Crystal, Symmetry, System, Method, Remark, Result
Al4In2N3As3, P3m1, -, WC, -, density of states N(E) averaged over approximately E_F ± 0.4 eV 0.096 states/eV per atom
MgLa2SiS6, R-3, -, SevenNet-0 (machine-learned potential), -, enthalpy of formation -1.4 eV/atom
Cu4Cd2S5Se, P3m1, -, HSE06, -, calculated bandgap 0.0 eV
SrGeCl6, Fm-3m, -, SCAN, doubtful, direction-averaged hole mass m_h (harmonic mean) 2.207 mₑ
H4Hg2N2BrCl, Pmm2, +2.4% biaxial strain in the (001) plane, HSE06, -, cell volume per atom 17 Å³ per atom
hafnium titanium gold antimonide Hf2Ti4AuSb, Pm, -, PBEsol, -, enthalpy of formation -0.4 eV/atom
hafnium vanadium phosphide HfV6P4, P-6m2, -, PBEsol+DMFT, -, highest long-lived on-site d-electron moment in the paramagnetic (PM) phase 0.333 Bohr magnetons; maximum instantaneous local moment of a d shell 1.859 Bohr magnetons; quasi-particle mass in units of the bare band mass 1.293
intermetallic Co2PtNi, Pmmm, -, LDA, -, magnetization M 1.1 μB per atom